{"formula": "adlayer of atomic Sc on Sc/Si-terminated ScSi(010) (axes c < a < b)", "case": "supercell area of 1.16 nm²", "xc": "optB88-vdW//rev-vdW-DF2", "remark": "not checked against measurements; the program warned about an electronic state", "mean energy of formation per adsorbate from Sc(s) at 10.3 per nm² [eV]": 0.23}
{"formula": "amorphous indium gallium oxide with an atomic In:Ga ratio of 1:1", "case": "O atom (bonded to 3 Ga; 2.81 Å from the defect) at an O vacancy holding two H (charge 0; as two H on metals; the missing O was bonded to 1 In and 2 Ga; nearest metals Ga at 1.8 Å, In at 2.1 Å, Ga at 2.9 Å, Ga at 3.0 Å and Ga at 3.3 Å)", "xc": "r2SCAN meta-GGA", "remark": "such values missed their lab check; a learned potential made the glass; includes a lasting rearrangement of the glass", "oxygen-17 quadrupolar coupling C_Q [MHz]": 6.11, "electric-field-gradient (EFG) asymmetry η": 0.55}
{"formula": "InGaZnO4 with an amorphous structure", "case": "In atom (bonded to 6 O; 2.60 Å from the defect) at interstitial H (charge +1; as a hydroxyl; nearest metals Ga at 2.5 Å, In at 2.6 Å, In at 2.8 Å, Zn at 2.8 Å and Ga at 2.8 Å)", "xc": "r2SCAN meta-GGA", "remark": "such values missed their lab check, which had only other elements; a learned potential made the glass", "¹¹⁵In NMR quadrupolar coupling parameter C_Q [MHz]": 162, "electric-field-gradient (EFG) asymmetry η": 0.73}
{"formula": "aqueous cleavage of the Si-O bond of Si(OPO(OH)2)(OSiH3)2-OSiH3 (a cluster model of SiO2) by acid hydrolysis with H3O⁺", "case": "associative pathway, 3 additional explicit waters, etchant concentration 1 mol/L", "xc": "LC-ωPBE-D3(BJ)/SMD//B3LYP-D4", "remark": "this method missed its lab check; the change with temperature is unreliable; probably too high, as the hydronium must stay beside the bond", "log10(k_Eyring/s⁻¹) per bond at 80 °C with 1 mol/L etchant": 1.0, "log10(k_Eyring/s⁻¹) per bond at 160 °C with 1 mol/L etchant": 1.0}